DFT results

AgCu2AsTe4 in I-42m, (001) in-plane biaxial strain of +0.8% by DFT (PBEsol) -> volume 27.4 Å³/atom
Ti3Mo in Amm2 by OFR2 -> density of states within about 0.2 eV of the Fermi level 1.342 states/eV per atom, mean Fermi velocity 2.463 10⁵ m/s
AlScGa in P6_3/mmc by HSE06 hybrid DFT -> density of states within about 0.2 eV of the Fermi level 0.579 states/eV per atom
CuGeAsTe in R3m by DFT-LDA -> elastic Debye temperature 211.4 K
Ba4ZnCd3Sn4 in Imm2 by DFT (PBEsol) -> transverse speed of sound in a polycrystal 1.993 km/s, elastic Debye temperature 206.4 K
CsVOCl4 in C2 by HSE06 hybrid DFT -> volume 30.4 Å³/atom
InGa2PAs2 in Imm2 by PET-OMAD-S (machine-learned potential) -> energy of formation -0.27 eV/atom
Ga2Al2AsSb3 in P3m1, (11-20) in-plane biaxial strain of -2% by DFT-LDA -> theoretical band gap 0.00 eV
TiNiPd2 in P4/mmm, at 3 GPa by r2SCAN meta-GGA -> change in volume -1.431 %
LaRhNi in Imma by r2SCAN meta-GGA -> volume 17.4 Å³/atom
VMnAl2 in F-43m by HSE06 hybrid DFT (remark: without LO-TO splitting) -> top optical phonon 434 cm-1
wurtzite AlN by r2SCAN meta-GGA -> theoretical smallest direct gap 4.878 eV; vs experiment: band gap 6.2 eV (adamantine, 300 K)
CsRbN3I in P42_12 by rMS-RPBEl (remark: doubtful) -> hole mass (harmonic mean over directions) 4.884 m_e
Y2Ge2O7 in C2/m, +2% biaxial strain in the (001) plane, other dimensions held by PBEsol+SOC -> lowest optical phonon at the zone centre (negative if imaginary) 24.10 cm⁻¹
ZrTiSi in I4/mmm, (001) in-plane biaxial strain of +2.4% by DFT (PBEsol) -> density of states within about 0.2 eV of the Fermi level 1.037 states/eV per atom, energy relative to the unstrained cell 16.83 meV/atom, mean in-plane stress, positive in tension 6.175 GPa
Y2Hf2GeSi in P4mm by DFT (PBEsol) -> resistivity times mean free path, ρλ (along c) 57.14 10⁻¹⁶ Ω m², Poisson's ratio (Hill average) 0.279, longitudinal speed of sound in a polycrystal 4.436 km/s, transverse speed of sound in a polycrystal 2.456 km/s, elastic Debye temperature 291.0 K
anhydrite (CaSO4) in Cmcm, +0.8% uniaxial strain along [100] by DFT-LDA -> energy relative to the unstrained cell 0.370 meV/atom, uniaxial stress, positive in tension 1.157 GPa
Zr2TiNi in P4/mmm by SOGGA -> lowest optical phonon at the zone centre (negative if imaginary) 115.9 cm⁻¹
Sr2CaO3 in P-3m1, (0001) in-plane biaxial strain of +0.5% by rSCAN -> volume 16.1 Å³/atom
TaCu5 in P-62m by r2SCAN meta-GGA -> volume 12.6 Å³/atom
RbSnS2F in P2_1/m by DFT (PBEsol) -> volume 23.6 Å³/atom
BaSrAlNbO6 in F-43m by PET-OMat-S (machine-learned potential) -> mean lattice thermal conductivity at 300 K 5.120 W/(m K), mean lattice thermal conductivity at 300 K with a single isotope of each element 5.130 W/(m K)
HfNi4Ga in Cmmm by HSE06 hybrid DFT -> density of states within about 0.2 eV of the Fermi level 0.476 states/eV per atom
W3Mo2C5 in P-6m2 by PBEsol+DMFT -> theoretical band gap 0.00 eV